Simulation summary

Q: What does r²SCAN on r²SCAN+rVV10 geometries give for reacted SiH3(NMe2) (split into C2H6NSi (on Mo) and 3 × H (on Mo)) on bare Mo(110) (coverage 0.89 per nm²) (remark: other products may be lower)?
A: The electron work function (EWF) with adsorbate is 4.02 eV.

Task: estimate the r²SCAN on r²SCAN+rVV10 geometries result for the adsorbed product of the step SiH4 → SiH3* + H* on pristine Ti(0001) (coverage 0.84 per nm²) (remark: the product may have lower forms).
Answer: electron work function (EWF) with adsorbate 4.52 eV

Task: estimate the r²SCAN on r²SCAN+rVV10 geometries result for intact adsorbed Et2S on bare Cu(111) (coverage 1.14 per nm²).
Answer: electron work function (EWF) with adsorbate 3.33 eV

Q: What does r²SCAN on r²SCAN+rVV10 geometries give for the adsorbed product of the step MoCl3* → MoCl2* + Cl* (earlier: MoCl5 dissociates at its bond to Cl, then the fragment gives Cl to the face) on pristine Co(0001) (coverage 1.19 per nm²) (remark: the product may have lower forms)?
A: The electron work function (EWF) with adsorbate is 4.92 eV.

Task: estimate the r²SCAN on r²SCAN+rVV10 geometries result for intact adsorbed N2O on pristine Al(111) (coverage 0.91 per nm²) (remark: at best metastable, as a reacted form is lower).
Answer: electron work function (EWF) with adsorbate 4.51 eV

Q: What does r²SCAN on r²SCAN+rVV10 geometries give for reacted XeF2 (split into Xe (on Pd) and 2 × F (on Pd)) on pristine Pd(111) (coverage 0.95 per nm²) (remark: other products may be lower)?
A: The electron work function (EWF) with adsorbate is 5.31 eV.